At the PET-OMat-S+D3(BJ) (machine-learned potential) level, Cu2Bi2Al2S3Cl8 [P63/m] shows an atomic volume of 25.0 Å^3/atom.